Calculated properties

We ran r²SCAN+rVV10 on SiH2 adsorbed on the hydroxylated (0001) surface of α-Al2O3, with 15.3 bridging OH groups per nm² (coverage 0.73 per nm², intact) and found that its shortest bond from adsorbate Si to surface O is 1.87 Å and its largest change in Si-H bond length on adsorption is 0.005 Å. When adsorption system of SiH2 on hydroxylated TiO2(001) (anatase), 4.7 terminal OH nm^-2 (coverage 0.78 per nm², intact) is calculated with r²SCAN+rVV10 (remark: the gap nearly closes, so it's sensitive to the cell and method; the real surface's reconstruction is left out; a bond of the surface opens), the shortest bond from adsorbate Si to surface O is 1.62 Å and the largest change in Si-H bond length on adsorption is -0.039 Å. When Si2Cl6 on a β-Si3N4(0001) substrate with OH and NH areal densities of 6.0 and 6.0 nm⁻², respectively (coverage 0.67 per nm², intact) is calculated with r²SCAN+rVV10 (remark: partly dissociated, with a bond stretched by over 18%; the surface is metastable, as it has a lower form; a bond of the surface opens), the shortest bond from adsorbate Si to surface O is 1.65 Å, the shortest hydrogen bond (O-H···Cl, from the surface's H to the acceptor) is 2.06 Å, the largest change in Si-Cl bond length on adsorption is 0.435 Å and the largest change in Si-Si bond length on adsorption is 0.036 Å.